[PBEsol on r2SCAN geometries] MoC (space group P-6m2), dissolved Mg, rich limits set by the pure elements or spontaneous vacancies, ignoring other compounds (remark: not checked against measurements): equilibrium activation energy of diffusion as an interstitial, from its most stable site (Mo-rich) = 5.69 eV, equilibrium activation energy of diffusion as an interstitial, from its most stable site (C-rich) = 6.14 eV
[optB88-vdW on rev-vdW-DF2 geometries] Si(111), with one OH on each top Si atom, ordered monolayer of the aminosilane C12H29NSi (O-H* + R-SiMe2(NMe2) → O-SiMe2R* + HNMe2, R = octyl), 3.13 molecules/nm², 2 per cell (remark: this kind of calculation missed its lab check; such changes were mostly too negative; includes a rearrangement of the surface): change in work function on coating (the step in the vacuum level, with no band bending) = -0.33 eV
[rev-vdW-DF2] SiH2Cl on Si-terminated tetragonal WSi2(112) with 4.0 N(CH3)2 nm⁻² preadsorbed, supercell area of 1.24 nm²: shortest bond from adsorbate Si to surface Si = 2.36 Å, Si-H bond length within the adsorbate = 1.49 Å, Si-Cl bond length within the adsorbate = 2.12 Å
[DFT-r2SCAN] MoSi2 (space group I4/mmm), (001) cleavage with W replacing Mo atoms at the fracture plane, C11b structure, 2.44 W per nm² or 1 per 4 primitive cells of the plane, charge-neutral cell, cleaved between atomic planes 1.33 Å apart, Si-terminated on both sides: rigid separation energy (at a rigid opening of 2.2 Å) = 4.733 J/m², rigid separation energy (rigidly separated, far apart) = 5.088 J/m²
[ωB97M-V/SMD//B3LYP-D4] wet-etch step in which HF in water breaks the Ge-O bond of the GeO cluster model Ge(OH)-OGeOH, associative pathway, 3 additional explicit waters, etchant concentration 1 mol/L (remark: this method missed its lab check; no saddle was found, so a constrained structure stands in for it): electronic energy of the first transition state relative to the separated reactants (Ge-F forms and 2 H transfers) = -30.1 kJ/mol, electronic energy of the fourth transition state relative to the separated reactants (Ge-O forms and Ge-O breaks) = -63.9 kJ/mol
[PBEsol on HSE06 geometries] alpha-Al2O3 (space group R-3c), La on Al's site next to Zr on Al's site, charge 0, spin 1/2, about C3 symmetry, nucleus: Zr with 6 O at 2.08 to 2.13 Å, part of the defect and with the most spin (remark: not checked against measurements): quadrupole coupling eQVzz/h of ⁹¹Zr = 9.17 MHz
[r2SCAN on HSE06 geometries] 4H-CSi, silicon-on-carbon antisite defect complexed with interstitial oxygen (Si_C–O_i), 4H polytype, charge -1, spin 1/2, on the hexagonal site of C, about Cs symmetry, nucleus: C with 4 Si at 1.86 to 1.89 Å, 3.28 Å from the atom with the most spin (remark: this charge is never the stable one; in a test radical the isotropic part was over 25% off the all-electron value): isotropic ¹³C hyperfine coupling a = 31.6 MHz, axial ¹³C hyperfine coupling b (A∥ = a + 2b) = 4.80 MHz
[DFT-r2SCAN] monoclinic HfO2 (space group P21/c), Sn on Hf's site next to interstitial Cu, charge -1: Bader charge of O (one atom 3.3 Å from the defect's centre) = -1.35 e, Bader charge of Hf (one atom 3.4 Å from the defect's centre) = 2.62 e, Bader charge of O (one atom 3.5 Å from the defect's centre) = -1.37 e, Bader charge of Hf (one atom 3.7 Å from the defect's centre) = 2.62 e, Bader charge of Hf (one atom 3.8 Å from the defect's centre) = 2.63 e, Bader charge of O (one atom 4.2 Å from the defect's centre) = -1.29 e
[harmonic transition-state theory on RPBE//rev-vdW-DF2] elementary step Cu(dmap)2* → Cu(CH3N(CH3)CH2C(CH3)O)(dmap)* + H* over Al-terminated θ-phase CuAl2(001) carrying 2.7 CH3CH(CH2)CH3 nm⁻², 1.83 nm² cell, dmap: 1-dimethylamino-2-propoxide (remark: the surface itself rearranges; the layer rearranges into a higher form than its reference, and a lower one may exist; the search may have missed a lower arrangement of the layer; may be too fast, as any rise to the separated fragments isn't counted): log10 of the forward rate constant in s⁻¹ (200 °C) = 0.7, log10 of the forward rate constant in s⁻¹ (300 °C) = 2.9, log10 of the forward rate constant in s⁻¹ (400 °C) = 4.5
[r2SCAN+rVV10] hydroxylated (-111) surface of monoclinic ZrO2 with 4.5 bridging OH groups per nm², N atom (bonded to 2 C and Hf; one of 2 alike) of intact adsorbed Hf(NMe2)4, surface coverage 0.75 nm⁻² (remark: a bond of the surface opens): shortest bond length N-C = 1.44 Å, longest bond length N-C = 1.45 Å, bond length N-Hf = 2.06 Å, height above the adsorbate-free surface's top heavy atom = 3.4 Å
[RPBE//rev-vdW-DF2] adsorbed Ni(CO)4 splitting into adsorbed Ni(CO)3 and adsorbed CO on the Si-terminated (111) facet of NiSi2, precovered with 5.2 CH3 nm⁻², supercell area of 1.15 nm² (remark: the reactant is unbound in this method, so this means little): activation barrier from the adsorbed reactant = 1.55 eV
[r2SCAN+rVV10] Sn at the coincidence interface of Ru(0001) with two sheets of graphene, one solute atom per 0.82 nm², matched at 13:16 surface cells, rotated by 13.9°, graphene strained by -1% and -1% (remark: the same calculation in r2SCAN missed its lab check; an idealized interface, with no sites tried inside the graphene): Rice-Wang change in the work of separation per solute atom (negative if embrittling) (solute on the graphene fracture surface) = 3.83 eV, change in the work of separation per area (solute on the graphene fracture surface) = 0.75 J/m²
[PBE0-D3(BJ)//ωB97X-D3(BJ)] gas-phase dissociative ionization e⁻ + La(OEt)3 → La(OEt)2 + OEt⁺ (rearranged) + 2 e⁻ (remark: not checked against measurements): thermochemical threshold energy at 0 K = 10.77 eV
[r2SCAN ΔSCF] C (space group Fd-3m), Al on C's site next to a vacancy of C, charge +1, atom: C with 4 C at 1.51 to 1.55 Å, 2.7 Å from the defect (remark: such values missed their lab check; one k-point can split like atoms by about 0.3 eV; less sure, as charge may have moved towards the hole): core-level C 1s binding-energy shift (relative to the perfect crystal) = 0.53 eV, final-state (screening) part of the C 1s shift (relative to the perfect crystal) = -0.14 eV
[TASK on r2SCAN geometries] MgZnO2 (Pmc21) with Ce on 3.12% of the Zn sites (6.6×10²⁰ cm⁻³), ordered alloy, periodic array of neutral dopants, at the undoped r2SCAN lattice, no spin-orbit coupling (remark: not checked against measurements): dopant scattering potential for electrons (rms matrix element times cell volume, between states 0.56 Å⁻¹ apart and 0.78 eV from the band edge) = 88 eV Å³
[ωB97X-D3(BJ)] gaseous Sc(Me-amd)(SiH3)Cp, Me-amd: N,N'-dimethylacetamidinate: dipole moment = 5.80 D